Formula & Symmetry & System & Functional & Vacancy-induced change in total magnetic moment [Bohr magnetons] \\
\hline
Nb3BiLi3Na9O16 & R3m & neutral O monovacancy & r²SCAN & 0.00 \\